Calculated properties

At the r2SCAN+rVV10 level, the reaction Al-O + HF → Al-F + H-O of one molecule with one Al-O bond in MgAl₂O₄ in the amorphous state (at one 1.76 Å bond picked for a low transition state, with the attacked Al bonded to 4 O, and the leaving O to 2 Al and 1 Mg at angles of 109° and 151° to the bond, at the transition state) (remark: a learned potential made the glass; other bonds change too; the attacked bond doesn't fully break; a higher saddle may lie on the way) shows a distance between the attacked Al and the leaving O of 1.88 Å, an Al(attacked)–F(molecule) distance of 2.43 Å, a separation between the incoming molecule's F and the transferred H of 1.36 Å and an internuclear distance r from the migrating H to the leaving-group O of 1.06 Å.
At the r2SCAN+rVV10 level, the reaction Al-O + H2 → Al-H + H-O of one molecule with one Al-O bond in amorphous LaAlO3 (at one 1.78 Å bond picked as typical, with the attacked Al bonded to 4 O, and the leaving O to 2 Al and 1 La at angles of 114° and 122° to the bond, in the product) (remark: a learned potential made the glass; other bonds change too) shows a distance between the attacked Al and the leaving O of 3.34 Å, a distance between the attacked Al and the attacking H of the molecule of 1.62 Å, a distance between the attacking H of the molecule and the transferred H of 1.30 Å and an internuclear distance r from the migrating H to the leaving-group O of 0.99 Å.